Calculated properties

process TaClBr2(g) + e⁻ → TaClBr(g) + Br⁺(g) + 2e⁻ by CCSD(T)//ωB97X-D3(BJ) (remark: not checked against measurements; a ground state's spin is unsure) => thermochemical threshold E_th(0 K) 15.66 eV
gaseous ZnH(NEt2), name: (diethylamido)hydridozinc by ωB97M-V//ωB97X-D3(BJ) (remark: not checked against measurements) => vertical ionisation energy (VIE) 7.56 eV, adiabatic ionization energy 7.35 eV
Li–Be pair (neutral atoms, isolated), most stable electronic state found, E = 0 for the dissociated atoms by scalar-relativistic CCSD(T) (remark: not checked against measurements) => interaction energy ΔE_int at 0.05 Å 2667.6 eV, interaction energy ΔE_int at 0.07 Å 1734.1 eV, interaction energy ΔE_int at 0.1 Å 1069.9 eV, interaction energy ΔE_int at 0.125 Å 779.1 eV, interaction energy ΔE_int at 0.15 Å 596.1 eV, interaction energy ΔE_int at 0.2 Å 382.3 eV
gaseous AsHF2, name: difluoroarsine by ωB97M-V//ωB97X-D3(BJ) => vertical ionisation energy (VIE) 11.27 eV
(111) surface of Al3Zr in the L1_2 structure after adsorption of one Cl atom per simulation cell, in-plane cell area 116 Å² by LAK + Boltzmann transport (remark: the same calculation in r2SCAN missed its lab check on pure metals; a wider cell would probably scatter more) => degree of diffuse electron scattering, 1 - p (0 when purely specular) 0.574, surface-scattering contribution to the resistivity–thickness product per surface, thick-film limit 10.10 μΩ cm nm, cross section for diffuse scattering per defect 9.9 Å², Δ(ρt) relative to the clean surface, per defect per nm² 1.74 μΩ cm nm
rutile TiO2 [No. 136], Be substituting for Ti, best-case growth conditions for incorporation, μ_Be = -4.85 eV and μ_Ti = -7.76 eV with the elemental standard states as zero by r²SCAN with HSE06 band edges (remark: not checked against measurements) => defect formation energy at the valence band maximum (q = +2) 1.83 eV, defect formation energy at the valence band maximum (q = +1) 2.84 eV, defect formation energy at the valence band maximum (q = 0) 4.28 eV, defect formation energy at the valence band maximum (q = -2) 5.22 eV, ΔH_f (E_F = E_VBM + E_g/2) 1.84 eV
the fcc Rh(111) / 7 atomic planes of N-terminated rock-salt TiN(111) / fcc Rh(111) junction, listed from the bottom up, matched at 9:7:9 surface cells, strained by up to 1.2%, each crystal's close-packed rows turned from the last one's by 19° then 19°, the two leads twinned by r2SCAN (remark: this method missed its lab check; an idealized interface; it has moments that may be an artifact) => W_adh (TiN/upper Rh) 2.00 J m⁻²
N2H4(ads) → NH2NH(ads) + H(ads) on Mo(110) at a PhEt precoverage of 1.1 nm⁻², 1.75 nm² cell, PhEt: ethylbenzene by rev-vdW-DF2 (remark: not checked against measurements) => reaction energy E_rxn, non-interacting separate adsorbates -1.29 eV
Cr–W pair (neutral atoms, isolated), most stable electronic state found, E = 0 for the dissociated atoms by scalar-relativistic MP2 (remark: not checked against measurements; lacks spin-orbit coupling, which matters here; far from CCSD(T), as second order isn't enough) => interaction energy ΔE_int at 1.4 Å -0.029 eV, interaction energy ΔE_int at 1.5 Å -7.813 eV
the reaction NH2* + O* → NH* + OH* on Ni/Si-terminated NiSi(111) by harmonic transition-state theory on rev-vdW-DF2 (remark: this method missed its lab check on barriers; no saddle was found on the path) => base-10 logarithm of the per-site forward rate constant in s⁻¹ at 200 °C and unit coverages 5.7, base-10 logarithm of the per-site forward rate constant in s⁻¹ at 300 °C and unit coverages 6.8, base-10 logarithm of the per-site forward rate constant in s⁻¹ at 400 °C and unit coverages 7.6, base-10 logarithm of the per-site reverse rate constant in s⁻¹ at 300 °C and unit coverages 9.6
a single Ti adatom at an A step (with a square microfacet) of Ni(111) by transition-state theory on r²SCAN+rVV10 with RPBE's prefactor (remark: this method missed its lab check on barriers; the prefactor is assumed, and may be tenfold off) => push-out rate per path for descending the step at 25 °C 1.1e+08 s⁻¹, push-out rate per path for descending the step at 100 °C 8.5e+08 s⁻¹, push-out rate per path for descending the step at 250 °C 8.7e+09 s⁻¹, push-out rate per path for descending the step at 400 °C 3.2e+10 s⁻¹
Si0.5Ge0.5(100)-(2×1), with one H on each dimer atom, band of the symmetric Si-C stretch of CH3 bonded to Si (one mode per cell) at the reacting site after the step Si-H* + SiMe3(NMe2) → Si-SiMe3* + HNMe2, 1.2 nm² cell by rev-vdW-DF2 (remark: one random arrangement of the alloy; the product may have lower forms) => vibrational frequency in the harmonic approximation 605 1/cm
Al2SiO5 (amorphous), reaction Al-O + HF → Al-F + H-O of one molecule with one Al-O bond, at one 1.72 Å bond picked for a low transition state, with the attacked Al bonded to 4 O, and the leaving O to 1 Si and 1 Al at an angle of 121° to the bond, with the molecule beside it, before it reacts by r²SCAN+rVV10 (remark: a learned potential made the glass) => Bader effective charge of the Al being attacked 2.51 e, leaving O Bader charge -1.60 e, Bader charge on the F atom of the molecule -0.84 e, atoms-in-molecules (AIM) net charge of the transferred hydrogen 0.77 e
CH2CCH* → CH2CC* + H* on Al/Ir-terminated IrAl(110) by harmonic transition-state theory on rev-vdW-DF2 (remark: this method missed its lab check on barriers; a much lower path may exist) => log10(k_f/s⁻¹) at 200 °C -0.4, log10(k_f/s⁻¹) at 300 °C 2.2, log10(k_f/s⁻¹) at 400 °C 3.9, base-10 logarithm of the per-site reverse rate constant in s⁻¹ at 300 °C and unit coverages 5.3
gas-phase protolysis Ni(acac)2 + HCl → Ni(acac)Cl + Hacac, Hacac: acetylacetone (enol), acac: acetylacetonate by ωB97X-D3(BJ) (ωB97X-V for some structures) (remark: a ground state's spin is unsure) => ΔS‡(298 K, 1 bar) from separated reactants on the triplet surface -142.5 J/(mol K), zero-point component of ΔH‡ for the S = 1 pathway vs. separated reactants -1.5 kJ mol⁻¹
bare TiC(100) versus amorphous SiO2 with 4.1 OH per nm², initial uptake of MoCl5 after the inhibitor (dimethylamino)trimethylsilane (100 Pa; a layer with a one-molecule gap in each cell wherever it stays), precursor pressure at the surface 10 Pa by transition-state theory on r²SCAN+rVV10 (no better than guessing on published processes) (remark: this method missed its lab check on sticking probabilities; first steps on ideal surfaces, not a film's selectivity; one patch of a glass that a learned potential made; the slab has a lower form; this approach missed its lab check on selectivity) => log10(rate on TiC(100) / rate on SiO2) at 250 °C 6.2
Mn on Zr's site in free-standing monolayer 1T-ZrS2 by r²SCAN+rVV10 (remark: such values missed their lab check) => trap level E_t − E_v (2+/0) -0.26 eV, trap depth E_c − E_t (2+/0) 1.80 eV, ε(+2/0) − E_vac -7.06 eV
gaseous As4, name: tetraarsenic by B2GP-PLYP-D3(BJ)//ωB97X-D3(BJ) (remark: not checked against measurements) => adiabatic electron affinity E_ea 0.36 eV
beta-Si3N4 (0001) with 6.0 OH and 6.0 NH groups per nm², (cyclopentadienyl)trimethoxohafnium adsorbed, 1.50 nm² periodic slab model by transition-state theory on rev-vdW-DF2//r²SCAN+rVV10 (remark: not checked against measurements; the slab has a lower form) => Arrhenius activation energy for molecular desorption (250 °C) 0.96 eV, base-10 logarithm of the rate constant for desorption of the intact molecule in s⁻¹ at 150 °C 10.4, base-10 logarithm of the rate constant for desorption of the intact molecule in s⁻¹ at 250 °C 12.6
gas-phase reaction Y(NiPr2)3 → YH(NiPr2)2 + iPrN=CMe2 by transition-state theory on PBE0-D3(BJ) (remark: not checked against measurements; the saddle lies below the separated products) => log10 k_uni (s⁻¹) in the high-pressure limit at 200 °C 1.1, log10 k_uni (s⁻¹) in the high-pressure limit at 300 °C 4.0, log10 k_uni (s⁻¹) in the high-pressure limit at 400 °C 5.4
a-Ga2O3, O atom (bonded to 3 Ga; 2.65 Å from the defect) at an O vacancy holding two H (charge +2; as one H on metal and a hydroxyl; the missing O was bonded to 3 Ga; nearest metals Ga at 1.8 Å, Ga at 1.8 Å, Ga at 2.6 Å, Ga at 3.1 Å and Ga at 3.5 Å) by r2SCAN (remark: such values missed their lab check; a learned potential made the glass) => ¹⁷O C_Q 5.80 MHz, quadrupolar asymmetry parameter η_Q 0.50
yttrium- and tantalum-doped TiO2 anatase (1 Y and 1 Ta in place of titanium in 16 formula units), most stable of the configurations tested, unstressed, P1 space group by r²SCAN+rVV10 (remark: not checked against measurements) => O contribution to the valence band maximum 0.96, Ti character of the CBM 0.95
TiB2 [P6/mmm], W migration by the interstitial mechanism by r2SCAN => Q_B(W, TS) from Bader charge analysis 0.17 e, local magnetic moment on W in the transition state 0.0 Bohr magnetons, defect relaxation volume in the saddle-point configuration 26.7 Å³, shortest W–B separation in the transition-state geometry 2.05 Å, shortest W–Ti separation in the transition-state geometry 2.18 Å
amorphous mixed oxide of indium, gallium and zinc in the atomic proportions 1:1:2, O atom (bonded to 2 Ga and 1 Zn; 3.21 Å from the defect) at an O vacancy holding one H (charge +1; as H on metal; the missing O was bonded to 1 In and 2 Zn; nearest metals Zn at 1.8 Å, Zn at 1.9 Å, In at 2.8 Å, Zn at 2.8 Å and Zn at 3.3 Å) by HSE06 on r²SCAN geometries (remark: such values missed their lab check; a learned potential made the glass) => ¹⁷O C_Q 4.05 MHz
wurtzite GaN [No. 186], N-N pair (N_i–N_i), charge +1, spin 1/2, about C1 symmetry, nucleus: Ga with 4 N at 1.91 to 1.96 Å, 2.45 Å from the atom with the most spin by r²SCAN on HSE06 geometries => e²qQ/h for ⁶⁹Ga 20.6 MHz, net unpaired spin inside the atomic Voronoi polyhedron 0.009 electrons
wurtzite AlN [P63mc], As on N's site, charge +1, spin 1/2, about C3v symmetry, nucleus: Al with 4 N at 1.86 to 1.93 Å, 4.77 Å from the atom with the most spin, mean of 3 alike by PBEsol on HSE06 geometries (remark: the isotropic part lacks core polarization) => a_iso(²⁷Al) 6.22 MHz, b(²⁷Al) = (A_∥ − A_iso)/2 1.67 MHz
a-InGaZnO4, In atom (bonded to 4 O and 1 H; to 6 O without the defect; 1.91 Å from the defect) at an O vacancy holding one H (charge -1; as H on metal; the missing O was bonded to 3 In and 1 Zn; nearest metals In at 2.1 Å, Zn at 2.3 Å, In at 2.5 Å, In at 2.8 Å and Ga at 3.0 Å) by r2SCAN (remark: not checked against measurements; a learned potential made the glass; it may ionize in a larger cell; metals trap two of the electrons, and in HSE06 such forms are almost never as stable as charge +1; includes a lasting rearrangement of the glass; without the cell's charged background, about 0.2 eV higher per unit of positive charge; with the core hole its sign may differ) => ΔE_B(In 1s, initial state) with respect to the pristine-film In average 0.35 eV, In 1s BE shift (initial state only, same atom, defective minus pristine) 0.43 eV
amorphous gallium zinc oxide with an atomic Ga:Zn ratio of 1:1, Ga atom (neighbours O at 1.87, 1.89 and 1.89 Å; nearest metal Zn at 3.07 Å; 1.91 Å from the defect) with the most spin in its sphere at an O vacancy holding one H (charge 0; as H on metal; the missing O was bonded to 2 Ga and 1 Zn; nearest metals Ga at 1.9 Å, Ga at 1.9 Å, Zn at 2.0 Å, Ga at 3.6 Å and Ga at 3.6 Å) by r2SCAN (remark: not checked against measurements; a learned potential made the glass; it may ionize in a larger cell; this method's Ga and In couplings were 30 to 70% too small in two measured radicals; the isotropic part lacks core polarization; this form is never the stable one in HSE06) => A_iso(⁶⁹Ga) 3445 MHz, ⁶⁹Ga principal hyperfine coupling (smallest in magnitude) 3378 MHz, principal value of A(⁶⁹Ga) with the second-largest magnitude 3379 MHz, principal value of A(⁶⁹Ga) with the largest magnitude 3577 MHz
gaseous Ni(CO)3(thf), name: tricarbonyl(tetrahydrofuran)nickel by B2GP-PLYP-D3(BJ)//ωB97X-D3(BJ) (remark: not checked against measurements; the double hybrid and the other functionals disagree) => vertical ionisation energy (VIE) 9.35 eV, adiabatic ionization energy 8.72 eV
substitutional nitrogen impurity (N_O) in an amorphous oxide of In and Zn in the atomic ratio 5:1, at the oxygen site with four indium nearest neighbours at 2.08, 2.13, 2.17 and 2.27 Å prior to defect formation by HISS (remark: a learned potential made the glass; not checked against measurements, and a related check on crystals missed; one site in one model) => trap depth E_c − E_t (+/-) 1.03 eV, trap level E_t − E_v (+/-) 1.61 eV
Hf-doped InGaZnO4 (R3m, 6.25% of In sites, 7.7×10²⁰ cm⁻³), crystal with Ga and Zn in separate layers, periodic array of neutral dopants, at the undoped r2SCAN lattice, site symmetry 3m, no spin-orbit coupling by LAK on r²SCAN geometries (remark: not checked against measurements; another form is close in energy, and other methods may prefer it) => E_F − E_C (undoped host with the same number of electrons in jellium) 0.973 eV
Nb at the Mo(110)/β-Si3N4(0001) coincidence interface, ground-state solute site, one solute per 1.05 nm² of interface, lattice-matched at 15:2 surface cells with a 19.5° twist, Si3N4 strained by 3.6% and 1.5% by r2SCAN (remark: an idealized interface, with no sites tried inside the Si3N4) => shortest Nb-N distance from the solute 2.14 Å, shortest Nb-Mo distance from the solute 2.75 Å, Bader partial charge of the Nb impurity atom 1.04 e, on-site moment of the Nb solute by Hirshfeld population analysis 0.00 Bohr magnetons, V_Vor(Nb solute) 16.2 Å³